Simulation summary

According to optB88-vdW, AgPt5Se (No. 123) has a N(E) within ~0.2 eV of EF of 0.580 states/eV per atom.
According to GGA-PBEsol, Pd2BaAs2 (No. 12) (at 3 GPa) (remark: doubtful) has a N(E) within ~0.2 eV of EF of 0.462 states/eV per atom.
At the rev-vdW-DF2 level, Ta2SnS2Se4 (No. 156) shows a N(E) within ~0.2 eV of EF of 0.564 states/eV per atom.
At the OFR2 level, AgAuMg (No. 107) shows a N(E) within ~0.2 eV of EF of 0.296 states/eV per atom and an average vF of 11.66 10⁵ m/s.